DFT results

We ran r2SCAN+rVV10 on a single Ti adatom at an A step (with a square microfacet) of Zr(0001) (remark: this method missed its lab check on metal adatoms; functionals disagree on its spin; the slab's magnetism may be an artefact) and found that its adsorption energy at the step's foot, from the free atom (negative if bound) is -4.424 eV.